DFT results

With ωB97X-D3(BJ), we obtain for the gas-phase addition WO2Cl2 + SiCl(CH3)3 → WO(Si(CH3)3(O))Cl3 an activation entropy at 298 K and 1 bar (from separated reactants, singlet path) of -181.9 J/(mol K) and a zero-point contribution to the activation enthalpy (from separated reactants, singlet path) of 3.4 kJ/mol. Calculations on Ni(acac)2 + SiH₂Cl₂ → Ni(SiHCl₂)(acac) + Hacac (gas-phase silylation) (Hacac: acetylacetone (enol), acac: acetylacetonate) with ωB97X-D3(BJ) (remark: a ground state's spin is unsure) yield an activation entropy at 298 K and 1 bar (from separated reactants, triplet path) of -176.1 J/(mol K) and a zero-point contribution to the activation enthalpy (from separated reactants, triplet path) of -4.8 kJ/mol. Calculations on Al(CH₃)₂Cl + BBr₃ → Al(CH₃)BrCl + BBr₂CH₃ (gas-phase ligand exchange) with ωB97X-D3(BJ) yield an activation entropy at 298 K and 1 bar (from separated reactants, singlet path) of -184.4 J/(mol K) and a zero-point contribution to the activation enthalpy (from separated reactants, singlet path) of 4.3 kJ/mol. With ωB97X-D3(BJ), we obtain for the gas-phase protonolysis Ti(CH₃CH(CH₃)O)4 + N₂H₄ → Ti(CH₃CH(CH₃)O)3(NH₂NH) + CH₃CH(CH₃)OH an activation entropy at 298 K and 1 bar (from separated reactants, singlet path) of -194.1 J/(mol K) and a zero-point contribution to the activation enthalpy (from separated reactants, singlet path) of -5.4 kJ/mol. With ωB97X-D3(BJ), we obtain for the gas-phase silylation MoH2(EtCp)2 + SiH4 → MoH2(EtCp)(SiH3) + EtCpH (EtCpH: 1-ethylcyclopentadiene) an activation entropy at 298 K and 1 bar (from separated reactants, triplet path) of -125.6 J/(mol K) and a zero-point contribution to the activation enthalpy (from separated reactants, triplet path) of -8.5 kJ/mol. Calculations on gas-phase abstraction from WOF₄ by SiCl₃ to form WOF₃ and SiCl₃F with ωB97X-D3(BJ) yield an activation entropy at 298 K and 1 bar (from separated reactants, doublet path) of -164.3 J/(mol K) and a zero-point contribution to the activation enthalpy (from separated reactants, doublet path) of -0.1 kJ/mol. Calculations on the gas-phase oxidative addition RhH(PF3)3 + CH4 → RhH2(CH3)(PF3)3 with ωB97X-D3(BJ) yield an activation entropy at 298 K and 1 bar (from separated reactants, singlet path) of -133.0 J/(mol K) and a zero-point contribution to the activation enthalpy (from separated reactants, singlet path) of 0.1 kJ/mol. With ωB97X-D3(BJ), we obtain for the gas-phase protolysis MoCp2Cl2 + HI → MoCp2ClI + HCl (remark: spin-contaminated) an activation entropy at 298 K and 1 bar (from separated reactants, singlet path) of -141.8 J/(mol K) and a zero-point contribution to the activation enthalpy (from separated reactants, singlet path) of 3.2 kJ/mol. With ωB97X-D3(BJ), we obtain for the gas-phase reaction Ru(cymene)(tmm) + CH₃ → Ru(cyclo[C(CH(CH₂)(CH₃))CHCHC(CH₃)CHCH])(tmm) + CH₄ (cymene: p-cymene, tmm: trimethylenemethane) an activation entropy at 298 K and 1 bar (from separated reactants, doublet path) of -136.8 J/(mol K) and a zero-point contribution to the activation enthalpy (from separated reactants, doublet path) of -3.5 kJ/mol. With ωB97X-D3(BJ), we obtain for the gas-phase proton-transfer reaction Pt(CH₃)₂(CO)₂ + N₂H₄ → Pt(NH₂NH)(CH₃)(CO)₂ + CH₄ an activation entropy at 298 K and 1 bar (from separated reactants, singlet path) of -165.4 J/(mol K) and a zero-point contribution to the activation enthalpy (from separated reactants, singlet path) of -11.4 kJ/mol. With PBE0-D3(BJ), we obtain for the gas-phase reaction AlH2(SiH3) → AlH + SiH4 (remark: not checked against measurements) an activation entropy at 298 K and 1 bar (one step) of -13 J/(mol K). With ωB97X-D3(BJ), we obtain for the protonolysis channel of the gas-phase ReF₆ + HN(CH₃)₂ reaction leading to Re(N(CH₃)₂)F₅ + HF an activation entropy at 298 K and 1 bar (from separated reactants, doublet path) of -178.0 J/(mol K) and a zero-point contribution to the activation enthalpy (from separated reactants, doublet path) of 2.2 kJ/mol.